At the PBE level, the (110) surface of MgIn (P4/mmm) (9.3 Å film) shows a specific surface energy of 0.54 J/m2.
At the AM05 level, the (001) surface of B20 NiSi (P213) (11.3 Å film) shows a specific surface energy of 1.25 J/m2.
At the MACE-MPA-0 (machine-learned potential) level, face-centered tetragonal In (001) (6.5 Å thick) (remark: doubtful) shows a specific surface energy of 0.36 J/m2. In the lab, In (I4/mmm) shows a mean surface energy of 0.63 J/m² (generally measured just below melting point).
At the EAM (force field) level, cubic Pt (111) (Fm-3m) (6.9 Å thick) shows a specific surface energy of 1.45 J/m2. In experiments on Pt (Fm-3m), the mean surface energy is 2.28 J/m² (solid at melting point).
At the PET-OMAD-S (machine-learned potential) level, NaCl-type ScC (001) (4.6 Å thick) shows a specific surface energy of 1.41 J/m2.
According to PBE, rhombohedral Li4SSe (11-20) (R-3m) (10.4 Å thick) has a specific surface energy of 0.45 J/m2.
According to r²SCAN, rhombohedral KBiS2 (10-10) (R-3m) (6.0 Å thick) has a specific surface energy of 0.76 J/m2.
According to PBE, tetragonal WGe2 (001) (I4/mmm) (8.2 Å thick) has a specific surface energy of 1.41 J/m2.
At the r²SCAN level, the (11-20) surface of LaYO3 (P-3m1) (7.5 Å film) shows a specific surface energy of 1.17 J/m2.
At the LDA level, rock salt MgSe (110) (5.8 Å thick) (remark: doubtful: it includes the strain energy of another functional's geometry) shows a specific surface energy of 1.02 J/m2.
At the r²SCAN level, orthorhombic Ti2GaAl (110) (Pmmm) (9.2 Å thick) (remark: doubtful: it includes the strain energy of another functional's geometry) shows a specific surface energy of 1.79 J/m2.
According to LDA, monoclinic MnRhP4 (110) (P2/m) (4.8 Å thick) (remark: doubtful) has a specific surface energy of 1.03 J/m2.
According to r²SCAN, the (010) surface of Al3Ga3As4Sb2 (Cm) (12.5 Å film) has a specific surface energy of 0.78 J/m2.
At the PBEsol level, tetragonal GeSiO4 (001) (P-421m) (11.1 Å thick) shows a specific surface energy of 2.65 J/m2.
According to WC, the (110) surface of Na2CdPb (F-43m) (5.3 Å film) has a specific surface energy of 0.42 J/m2.
According to PET-OMat-S (machine-learned potential), monoclinic TiPdSi2 (010) (P21/m) (5.3 Å thick) has a specific surface energy of 1.27 J/m2.